Computed values

* Na2YAsO4 (P2/m): r2SCAN atomic volume 12.9 Å³/atom